[DFT (PBEsol)] Pd2CuIn (P4/mmm): DOS within ~0.2 eV of EF = 0.221 states/eV per atom, average Fermi velocity = 6.492 10⁵ m/s, Drude ħω_p (rms average over x, y and z) = 4.943 eV, in-plane Drude plasma frequency = 4.331 eV, intraband plasma frequency ωp (E ∥ c) = 5.982 eV, direction-averaged resistivity scaling figure of merit (ρ0λ) = 17.47 10⁻¹⁶ Ω m²
[r2SCAN meta-GGA] Ni5 Sc1 (No. 65): DOS within ~0.2 eV of EF = 0.784 states/eV per atom, electron spin polarization in an energy window around EF = -56.67 %, maximum atom-resolved spin moment = 0.583 μ_B
[rev-vdW-DF2] Ir1 Ti3 Zr2 (No. 166): DOS within ~0.2 eV of EF = 1.140 states/eV per atom
[DFT (PBEsol)] Au1 Ta2 Zn1 (No. 123): DOS within ~0.2 eV of EF = 0.562 states/eV per atom, average Fermi velocity = 5.439 10⁵ m/s, modulus of rigidity (Hill average) = 80.17 GPa, isotropic Young's modulus in the Voigt–Reuss–Hill (VRH) scheme = 211.4 GPa, elastic tensor component C11 = 312.7 GPa, elastic tensor component C12 = 108.2 GPa
[PBEsol+SOC] Ag3 Fe3 O4 (No. 166) (remark: not the ground state): DOS within ~0.2 eV of EF = 0.858 states/eV per atom, maximum atom-resolved spin moment = 3.244 μ_B, magnitude of the largest atomic orbital magnetic moment = 0.113 μ_B
[r2SCAN meta-GGA] Si2 Sn3 (No. 44), +0.5% axial strain in the [010] direction: DOS within ~0.2 eV of EF = 0.037 states/eV per atom, strain-induced change in total energy = 0.213 meV atom⁻¹, uniaxial stress (tension positive) = 0.481 GPa
[HSE06 hybrid DFT] S2 Se1 Sn2 Te1 (No. 156), same cell size and shape as Zr₂S₂SeTe: DOS within ~0.2 eV of EF = 0.149 states/eV per atom
[r2SCAN+rVV10] Cr1 Mn2 Ta2 Ti1 (No. 12), same cell size and shape as Ta₂CrMn₂Co: DOS within ~0.2 eV of EF = 0.849 states/eV per atom
[optB88-vdW] Cd3 In2 Zn1 (No. 123): DOS within ~0.2 eV of EF = 0.395 states/eV per atom
[mBEEF] Al2 Ga2 Mg1 (No. 139): DOS within ~0.2 eV of EF = 0.290 states/eV per atom
[r2SCAN+D3(BJ)-ATM] VReS3Te (P3m1) (remark: doubtful: a missing or small moment may come from starting with too little spin, or none): DOS within ~0.2 eV of EF = 0.795 states/eV per atom
[r2SCAN meta-GGA] Ca2 Cu3 Ga1 (No. 8): DOS within ~0.2 eV of EF = 0.525 states/eV per atom, Drude ħω_p (rms average over x, y and z) = 3.728 eV, direction-averaged resistivity scaling figure of merit (ρ0λ) = 16.06 10⁻¹⁶ Ω m²
[DFT (PBEsol)] As4 Ga5 N1 (No. 160): DOS within ~0.2 eV of EF = 0.073 states/eV per atom
[MS2] Ca1 Mg1 Pd2 Si2 (No. 164), same cell size and shape as CaMgPd₂Ga₂: DOS within ~0.2 eV of EF = 0.399 states/eV per atom
[rev-vdW-DF2] Hf3 Se2 Te4 (No. 164): DOS within ~0.2 eV of EF = 0.276 states/eV per atom
[optB88-vdW] B1 C1 La4 Pd2 Zn2 (No. 139), +1.2% axial strain in the [100] direction: DOS within ~0.2 eV of EF = 0.684 states/eV per atom